At the r2SCAN level, SrCdGa (C2/m) shows a volume of 26 Å³ per atom. According to r2SCAN with the coupling to phonons, LiMg$_6$ (P6$_3$/m) (spin-orbit: if heavy) has a Sommerfeld coefficient γ in r2SCAN, with any correction for spin-orbit coupling of 6.33 mJ/(mol K²).